[rev-vdW-DF2//r2SCAN+rVV10] OH-terminated α-cristobalite SiO2(101) with 4.9 OH nm⁻² as single silanols, reaction Sn-O-H* + LaCp3 → Sn-O-La(C5H5)2* + CpH (next cycle's ligand exchange; following O-H* + SnCl4 → O-SnCl3* + HCl and then O-SnCl3* + H2O → O-SnCl2(OH)* + HCl and then O-SnCl2(OH)* + H2O → O-SnCl(OH)2* + HCl and then O-SnCl(OH)2* + H2O → O-Sn(OH)3* + HCl; the grafted Sn is bonded to one O and one OH of the surface), periodic cell with a 1.63 nm² cross section (remark: not checked against measurements; the starting surface has a lower form): initial-state adsorption energy ΔE_ads (negative if energetically favourable) = -1.39 eV, overall reaction energy ΔE (isolated reactants → isolated products) = -0.16 eV, final-state energy with the by-product desorbed, referenced to the isolated reactants (best site found) = -0.74 eV, ΔE (separated reactants → adsorbed products, before desorption) = -1.17 eV, energy of desorption of the volatile reaction product = 1.00 eV